We ran LDA on PtSnHfS2Se4 [Cm] (remark: doubtful: it includes the strain energy of another functional's geometry) and found that its E_mix (ref. Sn2PtS2Se4 and Hf2PtS2Se4, both Cm) is 9.961 meV/atom.